Simulation summary

La4Ni6Pt2SiGe7 [I-42m] by HSE06 → N(E) within ~0.4 eV of E_F 0.438 states/eV per atom
USiS [P4/nmm], +2.4% biaxial strain in the (001) plane, other dimensions held by HISS → maximum site-projected spin moment 1.868 Bohr magnetons
Hf2GaC [R3m], at 2 GPa by SCAN+rVV10 → mean Fermi velocity ⟨v_F⟩ 6.364 10⁵ m/s
monoclinic Hf2 S5 Te3 Zr2 [Pm] by MS-PBEl → N(E) within ~0.4 eV of E_F 0.150 states/eV per atom
monoclinic C3H3BrN2O3 [P2_1/m] by HSE06+D3 → calculated bandgap energy 4.3 eV
orthorhombic Ca2 Ga2 O5 [Ima2], -2% biaxial strain parallel to (001) by GW (G₀W₀@HSE06) → calculated bandgap energy 5.2 eV
CrAl [Fd-3m], +3% biaxial strain in the (110) plane by rMS-RPBEl → atomic volume 14 Å3/atom
NiAs-type BaO [P63/mmc], -3% biaxial strain in the (10-10) plane by PBEsol (remark: doubtful: two programs disagree under PBEsol) → directionally averaged hole effective mass (harmonic mean) 0.879 mₑ
Mo5CrN6 [C2/m] by LDA → N(E) within ~0.4 eV of E_F 0.590 states/eV per atom, spin polarization near E_F 13.43 %, maximum site-projected spin moment 2.481 Bohr magnetons
trigonal As4 B3 Ga3 Sb2 [P3m1], -1.2% biaxial strain parallel to (0001) by r2SCAN → out-of-plane strain normal to (0001) 0.423 %
tetragonal Cs4 N8 Nb3 Ta1 [P-4] by r2SCAN → electron effective mass 0.43 mₑ
IrMn3Ag2 [Pm], -3% biaxial strain in the (001) plane, other dimensions held by PBEsol → calculated bandgap energy 0.0 eV